Computed values

bare ruthenium(0001), reaction Hf(MeCp)2Me(OMe) → C14H19HfO* + H* (by C-H scission; Hf(MeCp)2Me(OMe) = methoxo(methyl)bis(methylcyclopentadienyl)hafnium) at a full inhibitor layer of 3-hexyne (bound by hexyne → C6H9* + ½ H2; 3.2 per nm²), less one molecule per cell,, 1.57 nm² cell by r2SCAN+rVV10 (remark: not checked against measurements) → ΔE‡ relative to the separated reactants 0.23 eV, barrier height measured from the adsorbed state 0.92 eV, change in transition-state energy on inhibition, inhibited minus uninhibited, most favourable site on each surface 2.55 eV, energy change of reaction from isolated reactants to adsorbed products -0.44 eV